GaN, Fe–N defect pair (Fe_Ga–N_i), charge +2, spin 2, about C1 symmetry, nucleus: Ga with 4 N at 1.93 to 1.96 Å, 3.18 Å from the atom with the most spin | HSE06 (remark: may be spin-contaminated; the isotropic part lacks core polarization) | isotropic hyperfine parameter a(⁶⁹Ga) 7.63 MHz | b(⁶⁹Ga) (axial hf term, A∥ = a + 2b) 1.27 MHz